DFT results

HISS+SOC gives monoclinic Ba₂HgSOBr₂ (Cm, No. 8) an aggregate shear-wave velocity VS of 1.518 km s⁻¹ and an elastic Debye temperature θD of 160.4 K.
r2SCAN meta-GGA predicts that orthorhombic NbAl (Cmmm, No. 65) has an aggregate shear-wave velocity VS of 3.495 km s⁻¹ and an elastic Debye temperature θD of 455.0 K.
PET-OMat-S (machine-learned potential) gives monoclinic BaSrPb₄Te₆ (C2/m, No. 12) an aggregate shear-wave velocity VS of 1.563 km s⁻¹ and an elastic Debye temperature θD of 155.3 K.
r2SCAN meta-GGA predicts that orthorhombic WMoRu₂ (Pmmm, No. 47) has an aggregate shear-wave velocity VS of 3.088 km s⁻¹ and an elastic Debye temperature θD of 420.0 K.
GGA-PBEsol gives orthorhombic WMoCuPt (Pmmm, No. 47) an aggregate shear-wave velocity VS of 2.519 km s⁻¹ and an elastic Debye temperature θD of 346.8 K.
MACE-MPA-0 (machine-learned potential) gives orthorhombic Ti₃MoW₂Ge₂Si (Amm2, No. 38) an aggregate shear-wave velocity VS of 3.119 km s⁻¹ and an elastic Debye temperature θD of 415.6 K.
r2SCAN meta-GGA predicts that MnCN2 (P-6m2) has an aggregate shear-wave velocity VS of 3.017 km s⁻¹ and an elastic Debye temperature θD of 449.0 K.
HSE06 hybrid DFT gives orthorhombic Pt₃Mg (Cmmm, No. 65) an aggregate shear-wave velocity VS of 2.176 km s⁻¹ and an elastic Debye temperature θD of 293.6 K.
GGA-PBEsol gives triclinic Lu₃ScS₈ (P1, No. 1) an aggregate shear-wave velocity VS of 2.529 km s⁻¹ and an elastic Debye temperature θD of 308.1 K.
GGA-PBEsol gives CaPtH4 (Immm) an aggregate shear-wave velocity VS of 1.774 km s⁻¹ and an elastic Debye temperature θD of 271.5 K.
GGA-PBEsol gives RbAgZnS2 (C2/c) an aggregate shear-wave velocity VS of 1.664 km s⁻¹ and an elastic Debye temperature θD of 196.0 K.
MACE-MPA-0 (machine-learned potential) predicts that monoclinic MoW₅Pt₂ (C2/m, No. 12) has an aggregate shear-wave velocity VS of 1.912 km s⁻¹ and an elastic Debye temperature θD of 256.2 K.